Computed values

Task: estimate the r2SCAN meta-GGA result for tetragonal Mg₆AuZn intermetallic (space group I4/mmm).
Answer: d_NN(Mg–Au) 2.81 Å, d_NN(Mg–Zn) 2.81 Å and shortest Mg–Mg distance 3.12 Å

Task: estimate the r2SCAN meta-GGA result for orthorhombic lithium thulium oxide LiTmO₂ (space group Pnma).
Answer: d_NN(Li–O) 1.90 Å and d_NN(Tm–O) 2.16 Å